We ran r²SCAN+rVV10 on CsRbAgBr$_{4}$ in Cmcm and found that its d$_{NN}$(Ag–Br) is 2.66 Å, its d$_{NN}$(Rb–Br) is 3.49 Å and its d$_{NN}$(Cs–Br) is 3.50 Å.